Simulation summary

When ScGa3O6 (Cm, #8) (+3% isotropic strain within the (001) plane) is calculated with r2SCAN, the electron band mass is 0.31 m_e. When BaSeO (Cc, #9) is calculated with MACE-MPA-0 (machine-learned potential) (remark: doubtful: it relaxed to a cell whose proportions differ from the given one's by over 8%), the lowest optical phonon frequency at Γ (imaginary shown as negative) is 62.34 cm^-1. We ran MACE-MPA-0 (machine-learned potential) on Cs2OsCl3Br3 (Fmm2, #42) and found that its polycrystalline shear modulus in the Voigt-Reuss-Hill approximation is 4.06 GPa and its Young's modulus (Voigt–Reuss–Hill average) is 10.44 GPa. When a 2D sheet of Sn3Se4S2 (-2% in-plane uniaxial strain perpendicular to the shortest lattice vector) is calculated with r2SCAN, the electron band mass is 0.34 m_e.